Sr3Ta2O8 (strontium tantalum oxide) (space group C2/c, monoclinic) by DFT-r2SCAN -> density-of-states mass of conduction electrons 4.4 m0, electron effective density of states (Nc) at 300 K 2.3e+20 cm^-3, gap to the next-higher conduction band 0.05 eV, mh 8.5 m0, density of states effective mass of holes 12 m0, effective valence band density of states (300 K) 9.8e+20 cm^-3
Ag4SiTe5 (space group I4, tetragonal) by r²SCAN+rVV10 -> electron occupation of the 4d subshell per silver atom 9.8, occupied Ag 4d band center relative to the Fermi level -4.51 eV, electron occupation of the 3p subshell per silicon atom 2.5, electron occupation of the 5s subshell per tellurium atom 1.8, occupied Te 5s band center relative to the Fermi level -11.42 eV, electron occupation of the 5p subshell per tellurium atom 4.4
AgAsS2 (space group C2/c, monoclinic) by DFT-r2SCAN -> me* at 7° from a 0.23 m0, conduction-band effective mass along b 0.33 m0, me* at 7° from the ab-plane normal 1.1 m0
intermetallic LaZn (space group Pnma, orthorhombic) by DFT-r2SCAN -> unscreened intraband plasma energy 3.08 eV, minimum Drude plasma frequency over polarization directions 3.02 eV, lowest bulk plasmon energy 11.55 eV, negative of the ratio of the real to the imaginary part of the permittivity at 633 nm 0.26, solar energy absorption of an opaque layer 39 %, daylight transmittance of a 10 nm film 20 %
BaCuSn2 (space group Cmcm) by DFT-r2SCAN -> Ba-site Vzz -3.02 ×10²¹ V/m², asymmetry parameter of the electric field gradient at Ba 0.55, absolute value of the nuclear quadrupole coupling constant of barium 17.2 MHz, Ba NQR frequency ν_NQR (highest line) 9.04 MHz, Cu-site Vzz -0.93 ×10²¹ V/m², asymmetry parameter of the electric field gradient at Cu 0.95
Zr2AuO (zirconium gold oxide) (space group Cmcm, orthorhombic) by DFT-r2SCAN -> avg. Bader charge (Zr) 1.46 e, avg. Bader charge (Au) -1.39 e, avg. Bader charge (O) -1.53 e
Ca6P2NBr3 (space group C2/m, monoclinic) by r²SCAN+rVV10 -> mean Bader atomic volume of calcium 14.1 Å³, mean Bader atomic volume of phosphorus 37.2 Å³, mean Bader atomic volume of nitrogen 23.2 Å³, mean Bader atomic volume of bromine 37.2 Å³
YAg(SO4)2 (space group P21/m, monoclinic) by DFT-r2SCAN -> electron occupation of the 2p subshell per oxygen atom 4.9, centre of gravity of the occupied O 2p states with respect to the top of the valence band -4.52 eV
C11H12N2OS (space group P-1, triclinic) by r²SCAN+rVV10 shifted to the HSE06 gap -> principal refractive index at 589 nm (22° from b) 1.57, refractive index at 589 nm for light polarized at 36° to a 1.94, refractive index at 589 nm at 11° to the c axis 2.14
intermetallic Pt2ZnAl (space group P4/mmm, tetragonal) by DFT-r2SCAN -> mean Bader atomic volume of platinum 20.7 Å³, mean Bader atomic volume of zinc 10.2 Å³, mean Bader atomic volume of aluminum 5.3 Å³
intermetallic Y3Ga9Al2 (space group Immm, orthorhombic) by DFT-r2SCAN -> incompressibility 79 GPa
NbRuTe4 (niobium ruthenium telluride) (space group Pmn21, orthorhombic) by r²SCAN+rVV10 -> D(EF) 0.47 per eV per atom
MgCoF5 (magnesium cobalt fluoride) (space group Immm, orthorhombic) by DFT-HSE06 -> theoretical direct gap Eg^dir 4.38 eV
PbGeI4 (space group C2/m) by r²SCAN+rVV10 -> theoretical direct gap Eg^dir 2.34 eV, theoretical band gap with SOC 1.89 eV
NaPb2LaS4 (space group I4/mmm) by r²SCAN shifted to the HSE06 gap + spin-orbit coupling -> index of refraction at 589 nm for light polarized perpendicular to the c-axis 3.61, RI at 589 nm (along c) 3.73
intermetallic LaIrAl (space group Pnma, orthorhombic), Mössbauer hyperfine parameters of 193Ir by DFT-r2SCAN -> δ(Ir) relative to metallic Ir 1.59 mm/s